DFT results

[DFT-r2SCAN] orthorhombic Sc4CuAg3O8 in Imm2: Ag–neighbour distance averaged over the 2 closest atoms = 2.061 Å
[DFT-r2SCAN] Ba2CuAg3O4 in C2/m: Ag–neighbour distance averaged over the 2 closest atoms = 2.081 Å, Cu–neighbour distance averaged over the 2 closest atoms = 1.827 Å
[HSE06+D3] monoclinic AgBO2 in C2/c: Ag–neighbour distance averaged over the 2 closest atoms = 2.178 Å